Calculations on potassium silver vanadium fluoride (KAg₁₁V₁₂F₇₂) (space group No. 12) with r2SCAN yield a volume per atom of 14.3 Å3/atom. With r2SCAN, we obtain for AgCuCdSnSe₄ (103) (space group No. 82) a surface energy γ of 0.44 J m-2.